Simulation summary

| compound | space group | theory | largest spin moment on one atom [μB] |
|---|---|---|---|
| Mn3ZnSeTe3 | P3m1 | MS2 | 4.348 |
| Gd2O2Te | I4/mmm | DFT-r2SCAN | 6.755 |